[transition-state theory on r2SCAN+rVV10] single In adatom supported on a MoSe2 monolayer sheet (remark: this method missed its lab check on barriers; the program warned about an electronic state; only a scale, as the barrier is under 3 kT): adatom hop rate per path along the easy diffusion direction at 250 °C = 2.3e+11 s⁻¹, adatom hop rate per path along the easy diffusion direction at 400 °C = 3.7e+11 s⁻¹
[ωB97M-V/SMD//B3LYP-D4] H3O⁺-promoted hydrolysis of the Si–N bond of the Si3N4 model cluster Si(OH)3-NHSiH3 in water, 1 further explicit water, etchant at 1 mol/L, associative path (remark: this method missed its lab check; the change with temperature is unreliable; with so few waters the barrier may be far off; ωB97M-V's Si-N barriers are far below those from measured etch rates): maximum Gibbs energy rise from the reactants or any minimum to a later transition state at 80 °C = 31.7 kJ mol⁻¹, lg(k/s⁻¹) per bond from Eyring theory at 80 °C and c(etchant) = 1 mol/L = 8.2, maximum Gibbs energy rise from the reactants or any minimum to a later transition state at 160 °C = 43.3 kJ mol⁻¹, lg(k/s⁻¹) per bond from Eyring theory at 160 °C and c(etchant) = 1 mol/L = 7.7